First-principles data

Task: estimate the PBEsol result for InGa2N3 (No. 119).
Answer: unit-cell parameter a 3.282 Å, c 14.08 Å, crystallographic density D_x 6.488 g cm⁻³ and average nearest-neighbor distance 1.990 Å

Task: estimate the HSE06 result for Mg2EuAs2 (No. 164) (-0.5% biaxial strain in the (0001) plane).
Answer: maximum site-projected spin moment 6.968 Bohr magnetons, E(ε) − E(0) 0.479 meV per atom and ⟨σ_∥⟩ (tension positive) -0.627 GPa

Q: What does r²SCAN give for HfRu2Sb (No. 123)?
A: The basal-plane ρ_e-ph at room temperature is 99.52 μΩ cm, the c-axis ρ_e-ph at room temperature is 26.81 μΩ cm, the dimensionless electron–phonon coupling λ_el-ph is 0.503 and the mean free path of electrons at room temperature is 4.472 nm.

Task: estimate the HSE06 result for ordered Ge0.5Si4.5C (No. 25) (+0.8% uniaxial strain along [100]).
Answer: cell volume per atom 16.5 Å³ per atom

Q: What does PBEsol give for Al2GeSe (No. 122) (+2% biaxial strain in the (001) plane)?
A: The lowest zone-centre optic mode frequency (negative when imaginary) is 81.87 1/cm.

Task: estimate the PBEsol result for Fe3PdO (Pm-3m) (on the lattice of Fe3PdN) (remark: without LO-TO splitting).
Answer: highest phonon wavenumber at q = 0 (without LO–TO splitting) 611 1/cm

Task: estimate the PBEsol result for ordered KAuSe0.5Te0.25S0.25 (No. 44).
Answer: cell volume per atom 29.8 Å³ per atom

Task: estimate the HSE12s result for Ti6Al2As (No. 189) (on the lattice of Ti6Ga2As).
Answer: electronic DOS in a window of about ±0.2 eV centered on the Fermi energy 0.642 states/eV per atom

Task: estimate the PET-MAD-S 1.6+D3(BJ) (machine-learned potential) result for ordered CsK1.5Na0.5H2Cl (No. 5).
Answer: B_0 13 GPa

Q: What does PBEsol give for Ag2In (No. 8)?
A: The cell volume per atom is 18.5 Å³ per atom.

Q: What does MACE-MPA-0 (machine-learned potential) give for gamma-PbGe4O9 (remark: without LO-TO splitting)?
A: The highest phonon wavenumber at q = 0 (without LO–TO splitting) is 836 1/cm.

Task: estimate the PET-OMat-S (machine-learned potential) result for CsTl2InCl6 (No. 146) (remark: without LO-TO splitting).
Answer: highest phonon wavenumber at q = 0 (without LO–TO splitting) 244 1/cm

In the lab, unstrained ZnSe (wurtzite, P63mc) shows a band gap of 2.8 eV (300 K, direct).
Task: estimate the HSE06 result for wurtzite ZnSe (No. 186) (-0.5% uniaxial strain along [11-20]).
Answer: calculated band-gap energy 2.45 eV

Q: What does PBEsol give for ZrRh2Ga (No. 71)?
A: The cell volume per atom is 15.2 Å³ per atom.

Q: What does r2SCAN+SOC give for ZrCu2Sn (P63/mmc)?
A: The electronic DOS in a window of about ±0.2 eV centered on the Fermi energy is 0.203 states/eV per atom.

Task: estimate the LAK result for GaSnSb (No. 164) (+3% uniaxial strain along [1-100], other dimensions held).
Answer: calculated band-gap energy 0.00 eV